r²SCAN predicts that monoclinic Pd5Zn2 (C2/c) has a Pd-4d N(EF) per eV per Pd atom of 0.39 and a Zn-3d N(EF) per eV per Zn atom of 0.005.